Calculated properties

Q: What does r2SCAN give for W6Mo3Cr3C7N5 (space group #1) (+1% biaxial strain in the (001) plane)?
A: The average volume per atom is 9.9 A^3/atom.

Task: estimate the r2SCAN+SOC result for Cu2CdSnTe4 (space group #39).
Answer: formation energy from the elements -0.21 eV/atom

Q: What does PBEsol give for CoAg (space group #166) (spins alternating (0001) planes)?
A: The average volume per atom is 13.7 A^3/atom.

Task: estimate the PET-MAD-S 1.6+D3(BJ) (machine-learned potential) result for Ge3Si3N8 (space group #146) (+0.75% biaxial strain in the (0001) plane).
Answer: E_strained − E_unstrained 2.005 meV per atom and average in-plane stress (σ_xx + σ_yy)/2 (tensile > 0) 4.138 GPa